{"compound": "α-cristobalite SiO2(101) with 4.9 single silanols per nm²", "system": "band of the O-H stretch of weakly hydrogen-bonded OH bonded to Si (the higher in wavenumber of 2 such; one mode per cell) at the reacting site after the step O-Hf(C5H5)(OH)2* + H2O → O-Hf(OH)3* + CpH (earlier: HfCp(NMe2)3 binds at O-H and loses NMe2 as HNMe2, then H2O replaces the grafted group's NMe2 with OH, releasing HNMe2 (twice)), 1.6 nm² cell", "method": "r2SCAN+rVV10", "remark": "the product may have lower forms", "average length of the stretching bonds [Å]": 0.965, "Cartesian IFC between the bonded atoms in the bond direction [eV/Å²]": 48.8, "H···O H-bond distance [Å]": 2.44}